Simulation summary

[r2SCAN+D3(BJ)+SOC] Ta3B4 (space group Immm), Sn substituting for Ta (7-fold site), 1 in 15: N(E) within ~0.4 eV of E_F = 0.257 states/eV per atom
[r2SCAN] trigonal Ta3TiV2C6 (space group P3m1): N(E) within ~0.4 eV of E_F = 0.394 states/eV per atom
[r2SCAN] Nb8TaAl3Mo4 (space group Pm-3m): N(E) within ~0.4 eV of E_F = 0.677 states/eV per atom
[HSE06] Ta5BGe3 (space group P63/mcm), neutral Ge vacancy, 36-atom cell: N(E) within ~0.4 eV of E_F = 0.329 states/eV per atom
[vdW-DF-C09] monoclinic MgScNb2N4 (space group P2/m), neutral Sc vacancy (VSc), 32-site supercell: N(E) within ~0.4 eV of E_F = 0.322 states/eV per atom
[HSE06] tetragonal Zr4MgTi11Ru8 (space group I4mm): N(E) within ~0.4 eV of E_F = 0.519 states/eV per atom
[PBEsol] Ca3GaN (space group Pm-3m), O substituting for N, 1 in 7 (remark: doubtful: the average over energy may be far from the value at the Fermi level itself, and can even change the other way): N(E) within ~0.4 eV of E_F = 0.684 states/eV per atom
[BLYP] orthorhombic CsAgF3 (space group Cmmm), neutral F vacancy (VF) (site 1 of 2), 30-site supercell: N(E) within ~0.4 eV of E_F = 0.305 states/eV per atom
[HISS] hexagonal SrCu3Ge2 (space group P63/mmc), Ag substituting for Cu (AgCu) (7-fold site), 1/18 substitution: N(E) within ~0.4 eV of E_F = 0.320 states/eV per atom
[HSE12s] hexagonal Pt2Si3 (space group P63/mmc), Fe substituting for Si (FeSi) (6-fold site), with 16.7% iron: N(E) within ~0.4 eV of E_F = 0.284 states/eV per atom, spin polarization near the Fermi level = 2.20 %, total magnetic moment per cell = 3.679 μB, largest atomic spin magnetic moment = 3.876 μB
[r2SCAN] Hf3TaRu4 (space group P4/mmm), Mn substituting for Hf (site 2 of 2), 1 in 12: N(E) within ~0.4 eV of E_F = 0.407 states/eV per atom, spin polarization near the Fermi level = 10.78 %, total magnetic moment per cell = 5.375 μB, largest atomic spin magnetic moment = 4.199 μB
[PBEsol] HfTi3Mo4C8 (space group P2/m), neutral C vacancy (site 1 of 3), 32-atom cell: N(E) within ~0.4 eV of E_F = 0.345 states/eV per atom